DFT results

Fr3Rb(TeO3)2 [P-3m1] was studied in r2SCAN+rVV10, where its electron occupation of the 4p subshell per rubidium atom equals 6.0, its Rb 4p-band center vs. VBM (occupied states) equals -8.78 eV, its electron occupation of the 5s subshell per tellurium atom equals 1.2, its Te 5s-band center vs. VBM (occupied states) equals -7.95 eV, its electron occupation of the 5p subshell per tellurium atom equals 2.1 and its Te 5p-band center vs. VBM (occupied states) equals -3.42 eV. Within r2SCAN+U, monoclinic cobalt metaphosphate [C2/c, no. 15] is found to have an electron occupation of the 3d subshell per cobalt atom of 7.2, a Co 3d-band center vs. VBM (occupied states) of -2.17 eV, an electron occupation of the 3p subshell per phosphorus atom of 1.1, a P 3p-band center vs. VBM (occupied states) of -6.61 eV, an electron occupation of the 2p subshell per oxygen atom of 5.0 and an O 2p-band center vs. VBM (occupied states) of -4.03 eV. orthorhombic MnWO₃F₂ [Cmcm, no. 63] was studied in r2SCAN+U, where its electron occupation of the 3d subshell per manganese atom equals 5.1, its Mn 3d-band center vs. VBM (occupied states) equals -2.06 eV, its electron occupation of the 5d subshell per tungsten atom equals 3.0, its W 5d-band center vs. VBM (occupied states) equals -5.24 eV, its electron occupation of the 2p subshell per oxygen atom equals 4.8 and its O 2p-band center vs. VBM (occupied states) equals -3.58 eV. rhombohedral Pd₃AuSn₆ [R3̄m, no. 166] was studied in r²SCAN, where its electron occupation of the 5p subshell per tin atom equals 2.5 and its occupied Sn 5p band centre relative to E_F equals -3.48 eV. tetragonal BaLa₂Ag [P4mm, no. 99] was studied in r²SCAN, where its electron occupation of the 5p subshell per barium atom equals 6.0, its occupied Ba 5p band centre relative to E_F equals -14.39 eV, its electron occupation of the 5d subshell per lanthanum atom equals 2.3, its occupied La 5d band centre relative to E_F equals -0.96 eV, its electron occupation of the 4f subshell per lanthanum atom equals 0.1 and its occupied La 4f band centre relative to E_F equals -0.79 eV. MnCuAu2 [I4/mmm] was studied in r²SCAN, where its electron occupation of the 3d subshell per manganese atom equals 5.5, its occupied Mn 3d band centre relative to E_F equals -3.52 eV, its electron occupation of the 3d subshell per copper atom equals 9.8, its occupied Cu 3d band centre relative to E_F equals -2.61 eV, its electron occupation of the 5d subshell per gold atom equals 9.7 and its occupied Au 5d band centre relative to E_F equals -5.05 eV. TiCl4 [P21/c] was studied in r2SCAN+rVV10, where its electron occupation of the 3d subshell per titanium atom equals 2.5, its electron occupation of the 3p subshell per chlorine atom equals 5.3 and its Cl 3p-band center vs. VBM (occupied states) equals -1.28 eV. Within r²SCAN, orthorhombic RaSiO₃ [P2₁2₁2₁, no. 19] is found to have an electron occupation of the 3p subshell per silicon atom of 0.9, a Si 3p-band center vs. VBM (occupied states) of -3.89 eV, an electron occupation of the 2p subshell per oxygen atom of 5.2 and an O 2p-band center vs. VBM (occupied states) of -2.01 eV. monoclinic MoSb₂Se [P2₁/c, no. 14] was studied in r²SCAN, where its electron occupation of the 4p subshell per selenium atom equals 4.2 and its occupied Se 4p band centre relative to E_F equals -4.18 eV. rhombohedral Rb₅ErHfMo₆O₂₄ [R3̄c, no. 167] was studied in r²SCAN, where its electron occupation of the 4d subshell per molybdenum atom equals 3.4, its Mo 4d-band center vs. VBM (occupied states) equals -3.37 eV, its electron occupation of the 2p subshell per oxygen atom equals 4.8 and its O 2p-band center vs. VBM (occupied states) equals -1.72 eV. Within r2SCAN+rVV10, monoclinic C₁₂H₁₁N₃O [P2₁, no. 4] is found to have an electron occupation of the 2p subshell per carbon atom of 2.8, a C 2p-band center vs. VBM (occupied states) of -4.99 eV, an electron occupation of the 1s subshell per hydrogen atom of 0.6, a H 1s-band center vs. VBM (occupied states) of -6.25 eV, an electron occupation of the 2p subshell per oxygen atom of 4.5 and an O 2p-band center vs. VBM (occupied states) of -3.50 eV. Within r2SCAN+rVV10, monoclinic SnGe₂F₆ [C2/c, no. 15] is found to have an electron occupation of the 4p subshell per germanium atom of 1.0, a Ge 4p-band center vs. VBM (occupied states) of -3.42 eV, an electron occupation of the 2p subshell per fluorine atom of 5.6 and a F 2p-band center vs. VBM (occupied states) of -4.26 eV. NiTiTaO6 [P42nm] was studied in r2SCAN+U, where its electron occupation of the 2p subshell per oxygen atom equals 4.9 and its O 2p-band center vs. VBM (occupied states) equals -2.88 eV. Within r²SCAN, orthorhombic Hf₂Ti₃Sn [Fmmm, no. 69] is found to have an electron occupation of the 5d subshell per hafnium atom of 3.1, an occupied Hf 5d band centre relative to E_F of -1.77 eV, an electron occupation of the 3d subshell per titanium atom of 2.9, an occupied Ti 3d band centre relative to E_F of -1.27 eV, an electron occupation of the 5s subshell per tin atom of 1.3 and an occupied Sn 5s band centre relative to E_F of -8.34 eV. Within r2SCAN+rVV10, monoclinic Rb₂K₃InI₆ [C2/m, no. 12] is found to have an electron occupation of the 4p subshell per rubidium atom of 6.0, a Rb 4p-band center vs. VBM (occupied states) of -10.30 eV, an electron occupation of the 3p subshell per potassium atom of 6.0, a K 3p-band center vs. VBM (occupied states) of -13.19 eV, an electron occupation of the 5s subshell per indium atom of 2.0 and an In 5s-band center vs. VBM (occupied states) of -2.49 eV. hexagonal Lu₃Co₁₁B₄ [P6/mmm, no. 191] was studied in r²SCAN, where its electron occupation of the 5d subshell per lutetium atom equals 2.3, its occupied Lu 5d band centre relative to E_F equals -3.02 eV, its electron occupation of the 4f subshell per lutetium atom equals 14, its occupied Lu 4f band centre relative to E_F equals -4.38 eV, its electron occupation of the 3d subshell per cobalt atom equals 7.8 and its occupied Co 3d band centre relative to E_F equals -2.54 eV. monoclinic Au₆ZnGe₂ [C2/m, no. 12] was studied in r²SCAN, where its electron occupation of the 5d subshell per gold atom equals 9.7, its occupied Au 5d band centre relative to E_F equals -4.68 eV, its electron occupation of the 3d subshell per zinc atom equals 10, its occupied Zn 3d band centre relative to E_F equals -7.76 eV, its electron occupation of the 4s subshell per germanium atom equals 1.8 and its occupied Ge 4s band centre relative to E_F equals -8.35 eV. triclinic C₁₀H₁₆N₂O₈Pd [P1, no. 1] was studied in r2SCAN+rVV10, where its electron occupation of the 2p subshell per carbon atom equals 2.5, its C 2p-band center vs. VBM (occupied states) equals -5.61 eV, its electron occupation of the 2p subshell per oxygen atom equals 4.7 and its O 2p-band center vs. VBM (occupied states) equals -4.27 eV. Within r²SCAN, Mg6AgSn [P4/mmm] is found to have an electron occupation of the 4d subshell per silver atom of 9.9, an occupied Ag 4d band centre relative to E_F of -5.27 eV, an electron occupation of the 5s subshell per tin atom of 1.8, an occupied Sn 5s band centre relative to E_F of -7.50 eV, an electron occupation of the 5p subshell per tin atom of 4.2 and an occupied Sn 5p band centre relative to E_F of -2.76 eV. Within r²SCAN, Y2Au3In5 [Cmc21] is found to have an electron occupation of the 5p subshell per indium atom of 2.2 and an occupied In 5p band centre relative to E_F of -3.25 eV. Within r²SCAN, monoclinic Sr₃UO₂(TeO₃)₄ [C2/c, no. 15] is found to have an electron occupation of the 5p subshell per tellurium atom of 1.9, a Te 5p-band center vs. VBM (occupied states) of -3.73 eV, an electron occupation of the 2p subshell per oxygen atom of 4.9 and an O 2p-band center vs. VBM (occupied states) of -2.12 eV. orthorhombic Sr₂Bi₂O₇ [Imma, no. 74] was studied in r²SCAN, where its electron occupation of the 6s subshell per bismuth atom equals 1.0, its Bi 6s-band center vs. VBM (occupied states) equals -8.54 eV, its electron occupation of the 6p subshell per bismuth atom equals 1.1, its Bi 6p-band center vs. VBM (occupied states) equals -3.72 eV, its electron occupation of the 2p subshell per oxygen atom equals 5.1 and its O 2p-band center vs. VBM (occupied states) equals -1.68 eV. Pb2ZrTiO6 [P4mm] was studied in r²SCAN, where its electron occupation of the 3d subshell per titanium atom equals 2.0, its Ti 3d-band center vs. VBM (occupied states) equals -3.29 eV, its electron occupation of the 2p subshell per oxygen atom equals 4.9 and its O 2p-band center vs. VBM (occupied states) equals -2.50 eV. La2MnPt6B [R-3m] was studied in r²SCAN, where its electron occupation of the 5d subshell per lanthanum atom equals 2.1, its occupied La 5d band centre relative to E_F equals -3.18 eV, its electron occupation of the 4f subshell per lanthanum atom equals 0.2, its occupied La 4f band centre relative to E_F equals -2.57 eV, its electron occupation of the 3d subshell per manganese atom equals 5.4 and its occupied Mn 3d band centre relative to E_F equals -3.15 eV.